crystal, space group, system, functional, remark, result
3R-MoSSe, -, "two-dimensional (2D) nanosheet, 4 layers", PBE+D3(BJ), -, mean nearest-neighbour distance 2.445 angstrom; vertical height h between the lowest and highest atoms 21.87 angstrom; mean layer spacing 6.209 angstrom
Ag1 Pt1, "P-6m2, #187", "substitutional nickel on the platinum site, 12.5% Ni", PBE, -, lattice parameter a 2.793 angstrom; length of lattice vector c 4.798 angstrom; mean dopant–neighbour distance over the 12 closest atoms 2.816 angstrom; ΔV_atom/V_atom -1.596 %
Ag1 Co1, "R-3m, #166", -, PBE, -, net spin moment 0.85 μB/atom
Mo3Co3SnGeSi2, Pm, -, PET-OMat-S (machine-learned potential), doubtful: the cell and its end members may not have kept one structure, "E_mix (ref. Mo3Co3Ge2Si2 and Mo3Co3Sn2Si2, both Pm) 29.87 meV/atom"
GeCSi10, P1, "neutral Si vacancy (site 3 of 10), 36-atom cell, from the pure elements", PET-OMAD-S (machine-learned potential), -, defect formation enthalpy ΔHf 2.39 eV
(11-20)-oriented Ni1 Pt1 surface, "P-6m2, #187", 6.7 Å film, AM05, -, net spin moment 0.52 μB/atom
(110)-oriented S1 Se1 Ta4 surface, "P4mm, #99", 7.1 Å film, PBEsol, -, work function 4.18 eV
Ag1 Cl6 Cs2 Y1, "Fm-3m, #225", "substitutional cerium on the yttrium site, 1 in 4", PBE, -, net spin magnetisation per cell 1 μ_B; highest spin moment of any atom 1.109 μ_B
La1 Sr1, -, "(11-20) slab, about 8 Å thick, with Ca for the outermost Sr", PBE, -, density of states N(E) averaged over approximately EF ± 0.2 eV 1.874 states/eV per atom
O3-NaScO2, -, "substitutional lead on the scandium site, 1 in 7", r2SCAN, -, net spin magnetisation per cell 1 μ_B; highest spin moment of any atom 0.248 μ_B
As1 Fe2 S2 Sb1, "P21, #4", -, PBE, doubtful: it includes the strain energy of another functional's geometry, "E_mix (ref. FeSbS and FeAsS, both P21/c) 24.29 meV/atom"
wurtzite InN, -, "neutral interstitial carbon atom, 36-atom cell, In-rich", LDA, doubtful: it includes the strain energy of another functional's geometry, defect formation enthalpy ΔHf 4.06 eV
Hf1 S1 Se1, "P21/m, #11", "two-dimensional (2D) nanosheet, 1 layer", r2SCAN+D3(BJ), -, heat of formation -1.65 eV per atom
C3 Ge1 Si4, "P-43m, #215", "substitutional antimony on the silicon site, 1 in 16", LDA, doubtful: it includes the strain energy of another functional's geometry, substitution energy 2.20 eV
(010)-oriented Al2 P1 Sb1 surface, "Cm, #8", 4.1 Å film, PBE, -, mean nearest-neighbour distance 2.399 angstrom; film thickness measured between the outermost atomic centers 3.187 angstrom; minimum interatomic distance 2.305 angstrom
(100)-oriented In1 N2 Sc1 surface, "C2/m, #12", 14.5 Å film, PBEsol, -, work function 3.99 eV